molybdenum, (001)-oriented slab, ≈8 Å thick, Mo → W substitution at the outermost Mo sites by HSE -> computed E_gap 0.00 eV
monoclinic ordered MgHf0.5Zr0.5N2 [P2/m, #10] by HSE -> computed max. energy gap near E_F 2.111 eV, computed electronic gap between occupied and empty levels 2.111 eV
monoclinic ordered WS0.5Te1.5 [Pm, #6] by PET-OMAD-S (machine-learned potential) (remark: doubtful: it includes the strain energy of another functional's geometry) -> E_f -0.21 eV atom⁻¹
hexagonal Zn2Sr2Sb2O [P6_3/mmc, #194], Al incorporated on the Zn sublattice, on 1 of 12 sublattice sites by GGA-PBEsol -> energy of substitution 0.04 eV
Hf4Ti2CN5 [P1], neutral Hf vacancy (site 2 of 4), 24-atom cell, from the pure elements by r2SCAN+SOC (remark: doubtful: it includes the strain energy of another functional's geometry) -> formation energy E_f 2.94 eV
orthorhombic SnZn4Ag3Sr2 [C222, #21], Cd incorporated on the Zn sublattice (site 1 of 3), on 1 of 12 sublattice sites by GGA-PBEsol -> D(E) averaged from about 0.4 eV below to about 0.4 eV above E_F 0.451 states/eV per atom
RbBr4 [P1], Ba substituting for Rb (9-fold site), 1 in 6 by r²SCAN -> energy of substitution -2.34 eV
ZnCN2 [R-3m], (11-20) surface, 9.7 Å film by HSE -> conduction band minimum below the vacuum level 3.02 eV
orthorhombic IrNb2Ta2 [Fmmm, #69] by HSEsol+SOC -> computed E_gap 0.00 eV
hexagonal In2Pt3 [P6_3/mmc, #194], Rh incorporated on the Pt sublattice, on 1 of 24 sublattice sites by HISS -> D(E) averaged from about 0.4 eV below to about 0.4 eV above E_F 0.187 states/eV per atom
tetragonal Ni3Ta2 [P4/nmm, #129] by EAM (force field) (remark: doubtful: it relaxed to a cell whose proportions differ from the given one's by over 8%; without LO-TO splitting) -> highest optical phonon frequency at Γ 251 cm^-1
(100)-oriented tetragonal AgLaOSe surface [P4/nmm, #129], t_film = 8.2 Å by HISS -> conduction band minimum below the vacuum level 2.25 eV
MgTa2N4 [Cmcm], neutral Ta vacancy, 42-atom cell by r2SCAN+D3(BJ) (remark: doubtful: the moment doesn't fit the electron count, so bands are partly filled on this k-mesh) -> computed electronic gap between occupied and empty levels 0.000 eV
monoclinic Ga4CaO7 [C2/c, #15], Br incorporated on the O sublattice (site 3 of 4), on 1 of 14 sublattice sites by r²SCAN -> a-axis length 13.43 angstrom, lattice parameter b 9.311 angstrom, lattice parameter c 5.746 angstrom, average distance from the dopant site to its 2 nearest neighbors 2.509 angstrom, relative change in mean atomic volume 5.787 %
hexagonal YHBrI [P6_3mc, #186], atomically thin sheet, number of layers: 3 by HSE06+D3 (remark: doubtful) -> conduction band minimum below the vacuum level 2.32 eV
FeZn [P4/mmm], (110) surface, 10.7 Å film by GGA-PBEsol -> vacuum work function 4.38 eV